{"formula": "MgN4Nb2Zr", "sg": "Pnnm", "xc": "r²SCAN", "volume [Å³/atom]": 10.8}
{"formula": "AgO3Ru", "sg": "R-3c", "xc": "r2SCAN+rVV10", "volume [Å³/atom]": 12.5}
{"formula": "Fe4GaO8Zn", "sg": "R3m", "xc": "r2SCAN+U", "volume [Å³/atom]": 10.7}
{"formula": "As3La3MnO", "sg": "R3m", "xc": "r²SCAN", "volume [Å³/atom]": 24.8}